thortveitite (Sc2Si2O7) (C2/m) by r²SCAN+rVV10 → density 3.41 g/cm³, energy above competing phases -34 meV/atom, cohesive energy 6.95 eV/atom [observed: density = 3.3 g/cm³ (thortveitite)]
Co2CuGe2 (#187) by OFR2 → density 8.40 g/cm³, states at Fermi level 0.49 per eV per atom
La4Ti3O12 (#148) by GGA-PBEsol → density 6.46 g/cm³, energy above competing phases 10 meV/atom
CaZn2As2 (#164) by r²SCAN → density 5.12 g/cm³, energy above competing phases -95 meV/atom, cohesive energy 2.95 eV/atom [observed: density = 5.06 g/cm³ (CaAl2Si2 type, X-ray density, X-ray diffraction)]
Sc3ZnC (#74) by r²SCAN → density 3.94 g/cm³, energy above competing phases -18 meV/atom, cohesive energy 4.75 eV/atom, states at Fermi level 0.85 per eV per atom
BiCoO(AsO4) (P-1) by r²SCAN+U → density 6.56 g/cm³, energy above competing phases -15 meV/atom
Ba2Co2AlF11 (#145) by r²SCAN+U → density 4.78 g/cm³, energy above competing phases 32 meV/atom
Ag2TiTeO6 (#146) by r²SCAN+rVV10 → density 6.24 g/cm³, energy above competing phases 2 meV/atom, cohesive energy 4.60 eV/atom
Zr2PtSi2 (Immm) by r²SCAN+rVV10 → density 8.57 g/cm³, energy above competing phases 36 meV/atom, cohesive energy 6.65 eV/atom, states at Fermi level 0.48 per eV per atom
defect chalcopyrite zinc gallium telluride by r²SCAN → density 5.51 g/cm³, energy above competing phases -16 meV/atom, cohesive energy 2.79 eV/atom [observed: density = 5.67 g/cm³ (defect chalcopyrite, structure type marked uncertain)]
Ta2VC3 (#164) by r²SCAN → density 11.85 g/cm³, energy above competing phases 48 meV/atom, cohesive energy 7.85 eV/atom, states at Fermi level 0.31 per eV per atom
LiHo4Al3 (#139) by r²SCAN → density 6.71 g/cm³, energy above competing phases -1 meV/atom, states at Fermi level 0.33 per eV per atom
TaVO5 (Pnma) by r²SCAN+rVV10 → density 4.53 g/cm³, energy above competing phases -14 meV/atom, cohesive energy 6.76 eV/atom
Nd3GaO6 (#36) by r²SCANh → density 6.68 g/cm³, energy above competing phases -20 meV/atom
BiPt2Te3 (#164) by r²SCAN+rVV10 → density 10.71 g/cm³, energy above competing phases 4 meV/atom, cohesive energy 4.11 eV/atom, states at Fermi level 0.40 per eV per atom
ScTiSn (#129) by r²SCAN+rVV10 → density 5.47 g/cm³, energy above competing phases -4 meV/atom, cohesive energy 4.81 eV/atom, states at Fermi level 0.63 per eV per atom
GaAl2N3 (Cmc21) by r²SCAN+rVV10 → density 4.29 g/cm³, energy above competing phases 2 meV/atom, cohesive energy 5.51 eV/atom
cubic spinel zinc thioaluminate by r²SCAN → density 3.27 g/cm³, energy above competing phases -27 meV/atom, cohesive energy 4.13 eV/atom [observed: density = 3.29 g/cm³ (spinel, calculated from lattice parameter)]
LiSn4Se5 (#87) by r²SCAN+rVV10 → density 5.82 g/cm³, energy above competing phases 30 meV/atom, cohesive energy 3.49 eV/atom, states at Fermi level 0.32 per eV per atom
Mg5Ta3N8 (#166) by r²SCAN → density 7.78 g/cm³, energy above competing phases 36 meV/atom, cohesive energy 5.72 eV/atom, states at Fermi level 0.16 per eV per atom
Li3Cd2In3 (#160) by r²SCAN → density 5.96 g/cm³, energy above competing phases 60 meV/atom, cohesive energy 2.00 eV/atom, states at Fermi level 0.25 per eV per atom
In5Ge (#65) by r²SCAN → density 7.03 g/cm³, cohesive energy 2.54 eV/atom, states at Fermi level 0.44 per eV per atom
RaCu(PO4)F (#19) by r²SCAN+U → density 6.16 g/cm³, energy above competing phases -31 meV/atom
CoGa2O4 (Fd-3m) by r²SCAN+U → density 5.98 g/cm³, energy above competing phases -50 meV/atom
ordered In0.5Ga0.5Bi (#122) by GGA-PBEsol → density 7.22 g/cm³, energy above competing phases 61 meV/atom, states at Fermi level 0.10 per eV per atom
ScPdSi (Pnma) by r²SCAN → density 6.00 g/cm³, energy above competing phases -24 meV/atom, cohesive energy 5.27 eV/atom, states at Fermi level 0.46 per eV per atom
Y3NiZn3Ge2 (P-62m) by r²SCAN → density 6.51 g/cm³, energy above competing phases -14 meV/atom, cohesive energy 3.95 eV/atom, states at Fermi level 0.36 per eV per atom
ordered Hf0.5Zr0.5Mo2 (#216) by r²SCAN → density 9.99 g/cm³, energy above competing phases 1 meV/atom, cohesive energy 5.91 eV/atom, states at Fermi level 0.49 per eV per atom
Mn3Al2Ge (#65) by r²SCAN → density 5.81 g/cm³, energy above competing phases 20 meV/atom, cohesive energy 3.71 eV/atom, states at Fermi level 0.42 per eV per atom
Li2Si2O5 (Ccc2) by r²SCAN → density 2.46 g/cm³, energy above competing phases -2 meV/atom, cohesive energy 5.80 eV/atom [observed: density = 2.454 g/cm³ (orthorhombic)]
Mn3Co4Al (#123) by r²SCAN → density 7.79 g/cm³, energy above competing phases 43 meV/atom, cohesive energy 4.26 eV/atom, states at Fermi level 0.64 per eV per atom
pseudowollastonite-type SrGeO3 (C2/c) by r²SCAN+rVV10 → density 4.39 g/cm³, energy above competing phases 11 meV/atom, cohesive energy 5.47 eV/atom [observed: SrGeO3 (triclinic, P-1): density = 4.47 g/cm³ (direct density measurement)]